{"compound": "MoKPO5Cl(100) surface", "space_group": "P4/nmm", "system": "12.9 Å film", "method": "DFT-r2SCAN", "magnetic moment [μB/atom]": 0.11}
{"compound": "Ni2PdFe2Mn", "space_group": "P4mm", "method": "DFT-PBEsol", "magnetic moment [μB/atom]": 1.77}
{"compound": "USiS", "space_group": "P4/nmm", "method": "DFT (LDA)", "magnetic moment [μB/atom]": 0.53}
{"compound": "MnTiSe4", "space_group": "C2/m", "system": "two-dimensional (2D) nanosheet, 2 layers", "method": "DFT-HSE06", "magnetic moment [μB/atom]": 0.52}
{"compound": "UPdSn", "space_group": "P63/mmc", "system": "(10-10) surface, 8.5 Å film", "method": "PBEsol+SOC", "remark": "doubtful: the cells may be in different spin or electronic states, so their differences needn't come from the stated change", "magnetic moment [μB/atom]": 0.83}
{"compound": "InTi", "system": "(001) slab, about 10 Å thick ({10-10} on the underlying hexagonal axes), with Cd for the outermost In", "method": "SOGGA", "magnetic moment [μB/atom]": 0.60}
{"compound": "Mg3Gd", "space_group": "Fm-3m", "system": "(110) surface, 5.1 Å film", "method": "DFT-r2SCAN", "remark": "not the ground state", "magnetic moment [μB/atom]": 2.07}
{"compound": "Sc2Mn2Ga2C", "space_group": "C2/m", "system": "(010) surface, 8.2 Å film", "method": "DFT-r2SCAN", "remark": "doubtful: the cells may be in different spin or electronic states, so their differences needn't come from the stated change", "magnetic moment [μB/atom]": 0.28}
{"compound": "NiCo3Rh2(11-20) surface", "space_group": "P3m1", "system": "7.7 Å film", "method": "vdW-DF-cx", "magnetic moment [μB/atom]": 1.07}
{"compound": "PtMnSe4", "space_group": "C2/m", "system": "two-dimensional (2D) nanosheet, 1 layer", "method": "DFT (LDA)", "remark": "not the ground state", "magnetic moment [μB/atom]": 0.50}
{"compound": "CoPt3", "space_group": "Pm-3m", "system": "(111) surface, 11.1 Å film", "method": "SCAN+rVV10", "magnetic moment [μB/atom]": 0.70}
{"compound": "blossite (V2Cu2O7)", "system": "(010) surface plane, 15.2 Å film", "method": "DFT-r2SCAN", "remark": "not the ground state", "magnetic moment [μB/atom]": 0.18}